First-principles data

1. IrSn2 (Fm-3m), r2SCAN-relaxed structure: PBEsol + Boltzmann transport with a constant mean free path (remark: the same calculation in r2SCAN missed its lab check) ordinary low-field Hall coefficient RH at 295 K (negative for electrons) 4.00 ×10⁻¹⁰ m³/C
2. CsCl-type LuRh, r2SCAN-relaxed structure: r²SCAN + Boltzmann transport with a constant mean free path (remark: this method missed its lab check; the mean Hall coefficient's sign depends on the scattering that is assumed; the bands' parts of the mean Hall coefficient nearly cancel, so unequal scattering could change even its sign) ordinary low-field Hall coefficient RH at 295 K (negative for electrons) -0.024 ×10⁻¹⁰ m³/C
3. Mg3Sn (P63/mmc), r2SCAN structure: r²SCAN with spin–orbit coupling + Boltzmann transport with a constant relaxation time (remark: the same calculation in r2SCAN missed its lab check on Hall coefficients for a constant mean free path; a component's sign depends on the scattering that is assumed) ordinary Hall effect (OHE) coefficient in a weak a-axis magnetic field at 295 K (negative for electrons) -1.06 ×10⁻¹⁰ m³/C, ordinary weak-field Hall coefficient at 295 K with the field along the c axis (negative for electron-like carriers) 1.21 ×10⁻¹⁰ m³/C, ordinary Hall coefficient R0 in the weak-field limit at 295 K, averaged over directions (negative for electron-like carriers) -0.300 ×10⁻¹⁰ m³/C
4. L12 LaPb3 (Pm-3m), r2SCAN structure: PBEsol + Boltzmann transport with a constant relaxation time (remark: the same calculation in r2SCAN missed its lab check on Hall coefficients for a constant mean free path; the mean Hall coefficient's sign depends on the scattering that is assumed) ordinary low-field Hall coefficient RH at 295 K (negative for electrons) -0.045 ×10⁻¹⁰ m³/C
5. body-centered tetragonal In: PBEsol + Boltzmann transport with electron-phonon scattering (remark: the same calculation in r2SCAN missed its lab check on Hall coefficients for a constant mean free path; the functionals disagree on the Hall coefficient's sign) ordinary Hall effect (OHE) coefficient in a weak a-axis magnetic field at 295 K (negative for electrons) -0.033 ×10⁻¹⁰ m³/C, ordinary weak-field Hall coefficient at 295 K with the field along the c axis (negative for electron-like carriers) 0.314 ×10⁻¹⁰ m³/C, ordinary Hall coefficient R0 in the weak-field limit at 295 K, averaged over directions (negative for electron-like carriers) 0.083 ×10⁻¹⁰ m³/C, 295 K Hall mobility calculated from directional means (phonon scattering only) 1.2 cm²/Vs
6. purple plague (AuAl2) (Fm-3m), r2SCAN structure: PBEsol + Boltzmann transport with a constant relaxation time (remark: the same calculation in r2SCAN missed its lab check on Hall coefficients for a constant mean free path) ordinary low-field Hall coefficient RH at 295 K (negative for electrons) 1.58 ×10⁻¹⁰ m³/C
7. Nb3Ga2 (P4/mbm), r2SCAN-relaxed structure: PBEsol + Boltzmann transport with a constant relaxation time (remark: the same calculation in r2SCAN missed its lab check on Hall coefficients for a constant mean free path; so anisotropic that a polycrystal's value can lie far from the mean) ordinary Hall effect (OHE) coefficient in a weak a-axis magnetic field at 295 K (negative for electrons) 3.87 ×10⁻¹⁰ m³/C, ordinary weak-field Hall coefficient at 295 K with the field along the c axis (negative for electron-like carriers) -1.39 ×10⁻¹⁰ m³/C, ordinary Hall coefficient R0 in the weak-field limit at 295 K, averaged over directions (negative for electron-like carriers) 2.12 ×10⁻¹⁰ m³/C
8. γ-ZrH (P42/mmc), r2SCAN structure: LAK + Boltzmann transport with a constant relaxation time (remark: the same calculation in r2SCAN missed its lab check on Hall coefficients for a constant mean free path; the mean Hall coefficient's sign depends on the scattering that is assumed; so anisotropic that a polycrystal's value can lie far from the mean) ordinary Hall effect (OHE) coefficient in a weak a-axis magnetic field at 295 K (negative for electrons) -0.658 ×10⁻¹⁰ m³/C, ordinary weak-field Hall coefficient at 295 K with the field along the c axis (negative for electron-like carriers) 0.797 ×10⁻¹⁰ m³/C, ordinary Hall coefficient R0 in the weak-field limit at 295 K, averaged over directions (negative for electron-like carriers) -0.173 ×10⁻¹⁰ m³/C
9. NaLuPd6O8 (Pm-3), r2SCAN-relaxed structure: r²SCAN + Boltzmann transport with a constant relaxation time (remark: this method missed its lab check on Hall coefficients for a constant mean free path; it has a gap, or nearly one, in some functional, so may be no metal) ordinary low-field Hall coefficient RH at 295 K (negative for electrons) 27.3 ×10⁻¹⁰ m³/C
10. Li2RhIn (F-43m), r2SCAN-relaxed structure: PBEsol + Boltzmann transport with a constant relaxation time (remark: the same calculation in r2SCAN missed its lab check on Hall coefficients for a constant mean free path; the mean Hall coefficient's sign depends on the scattering that is assumed) ordinary low-field Hall coefficient RH at 295 K (negative for electrons) 0.403 ×10⁻¹⁰ m³/C
11. CaCdPb (P-62m), r2SCAN-relaxed structure: LAK + Boltzmann transport with a constant mean free path (remark: the same calculation in r2SCAN missed its lab check; a component's sign depends on the scattering that is assumed) ordinary Hall effect (OHE) coefficient in a weak a-axis magnetic field at 295 K (negative for electrons) -26.7 ×10⁻¹⁰ m³/C, ordinary weak-field Hall coefficient at 295 K with the field along the c axis (negative for electron-like carriers) -23.6 ×10⁻¹⁰ m³/C, ordinary Hall coefficient R0 in the weak-field limit at 295 K, averaged over directions (negative for electron-like carriers) -25.7 ×10⁻¹⁰ m³/C
12. Pd5As (C2/m), r²SCAN geometry, a < b < c setting: r²SCAN with spin–orbit coupling + Boltzmann transport with a constant relaxation time (remark: the same calculation in r2SCAN missed its lab check on Hall coefficients for a constant mean free path) ordinary Hall coefficient R0 in the weak-field limit at 295 K, averaged over directions (negative for electron-like carriers) -0.563 ×10⁻¹⁰ m³/C
13. Pd8In2Se (P4/mmm), r2SCAN-relaxed structure: PBEsol + Boltzmann transport with a constant mean free path (remark: the same calculation in r2SCAN missed its lab check) ordinary Hall effect (OHE) coefficient in a weak a-axis magnetic field at 295 K (negative for electrons) 6.74 ×10⁻¹⁰ m³/C, ordinary weak-field Hall coefficient at 295 K with the field along the c axis (negative for electron-like carriers) 6.54 ×10⁻¹⁰ m³/C, ordinary Hall coefficient R0 in the weak-field limit at 295 K, averaged over directions (negative for electron-like carriers) 6.67 ×10⁻¹⁰ m³/C
14. cubic NbC, r2SCAN-relaxed structure: LAK + Boltzmann transport with a constant mean free path (remark: the same calculation in r2SCAN missed its lab check) ordinary low-field Hall coefficient RH at 295 K (negative for electrons) -0.933 ×10⁻¹⁰ m³/C
15. NiBi3 (Pnma), r2SCAN-optimized geometry with lattice parameters b < a < c: HSE06 + Boltzmann transport with a constant relaxation time (remark: the same calculation in r2SCAN missed its lab check on Hall coefficients for a constant mean free path; without dispersion, so weakly bound layers or chains may lie too far apart; a component's sign depends on the scattering that is assumed; so anisotropic that a polycrystal's value can lie far from the mean) ordinary Hall effect (OHE) coefficient in a weak a-axis magnetic field at 295 K (negative for electrons) 3.31 ×10⁻¹⁰ m³/C, ordinary Hall coefficient R0 at 295 K in a weak field parallel to b (negative for electron-like carriers) -4.38 ×10⁻¹⁰ m³/C, ordinary weak-field Hall coefficient at 295 K with the field along the c axis (negative for electron-like carriers) 3.95 ×10⁻¹⁰ m³/C, ordinary Hall coefficient R0 in the weak-field limit at 295 K, averaged over directions (negative for electron-like carriers) 0.960 ×10⁻¹⁰ m³/C
16. La10Si8O3 (P6/mmm), r2SCAN-relaxed structure: r²SCAN + Boltzmann transport with a constant mean free path (remark: this method missed its lab check; the bands' parts of the mean Hall coefficient nearly cancel, so unequal scattering could change even its sign) ordinary Hall effect (OHE) coefficient in a weak a-axis magnetic field at 295 K (negative for electrons) -1.03 ×10⁻¹⁰ m³/C, ordinary weak-field Hall coefficient at 295 K with the field along the c axis (negative for electron-like carriers) -11.3 ×10⁻¹⁰ m³/C, ordinary Hall coefficient R0 in the weak-field limit at 295 K, averaged over directions (negative for electron-like carriers) -4.47 ×10⁻¹⁰ m³/C